DFT results

DFT-PBE run on YGa (Cmcm, no. 63) finished: net magnetization = 0.00 μB/atom